compound	case	theory	Bader charge on Ni [e]	combined Bader charge of the ligands [e]	outward displacement Δz of the nickel atom [Å]	minimum bond length of the Ni atom to the surface [Å]	number of unbroken bonds between the Ni atom and the surface
NiCl2(10-14) slab with one more NiCl2 unit	added Ni atom (originally bonded to 4 Cl) carrying 1 en (en = ethylenediamine), 1.44 nm² slab cell	r2SCAN+rVV10	1.11	0.27	0.63	2.29	3